Simulation summary

orthorhombic SnHfO4 (Cmmm, No. 65) was studied in DFT (PBEsol), where its modulus of rigidity (Hill average) equals 97.05 GPa, its polycrystalline Young's modulus (Hill) equals 252.1 GPa, its VRH Poisson's ratio equals 0.299, its speed of sound (longitudinal, polycrystalline) equals 6.451 km/s and its polycrystalline transverse sound velocity equals 3.457 km/s.
monoclinic Pt5Yb (Cm, No. 8) (under biaxial strain of -1% in the (001) plane) was studied in hybrid DFT (HSE06), where its calculated band gap equals 0.00 eV.
monoclinic C7H4Br2Se (P2_1/m, No. 11) was studied in r²SCAN+D3(BJ), where its crystallographic density Dx equals 2.715 g cm⁻³, its mean nearest-neighbor separation equals 1.321 Å, its lattice parameter along the a axis equals 4.039 Å, its b lattice parameter equals 13.80 Å, its lattice parameter c equals 7.214 Å and its ∠(a, c) of the conventional cell equals 95.78 degrees.
Within DFT (PBEsol), monoclinic GaNi2S3 (Cm, No. 8) is found to have an E_f of -0.54 eV per atom.
ZrSnPtSe3Te3 (Cm) (+2.4% biaxial strain in the (100) plane, other dimensions held) was studied in r²SCAN+rVV10, where its mean density of states in a window of roughly ±0.4 eV centred on EF equals 0.189 states/eV per atom.
Within hybrid DFT (HSE06), orthorhombic VNbTi2O8 (Pmmm, No. 47) is found to have a largest local magnetic moment (spin contribution) of 1.506 Bohr magnetons.
Within PET-OMat-S (machine-learned potential), trigonal FeMnCsO6 (P-31m, No. 162) (remark: not the ground state) is found to have a compression modulus of 41 GPa.
Within DFT (LDA), rhombohedral Al2B3N3Sb2 (R3m, No. 160) is found to have a calculated band gap of 0.00 eV.
orthorhombic MgRb2IBr3 (Immm, No. 71) (at a pressure of 1.5 GPa) was studied in DFT (r2SCAN), where its average volume per atom equals 35.0 Å³/atom.
Within DFT (PBEsol), trigonal Sn4Ni6Pd (P3m1, No. 156) is found to have a mean density of states in a window of roughly ±0.4 eV centred on EF of 0.583 states/eV per atom.
trigonal PtSSe (P3m1, No. 156) (+0.5% uniaxial deformation along [11-20]) was studied in r²SCAN+D3(BJ), where its average volume per atom equals 19.8 Å³/atom.
Within N12, L12 Co3Nb (Pm-3m, No. 221) (-0.8% uniaxial deformation along [001]) is found to have a mean density of states in a window of roughly ±0.2 eV centred on EF of 0.997 states/eV per atom, an avg. Fermi velocity vF of 2.595 10⁵ m/s, an energy relative to the unstrained structure of 0.453 meV/atom and a longitudinal stress in uniaxial tension (+) or compression (−) of -2.105 GPa.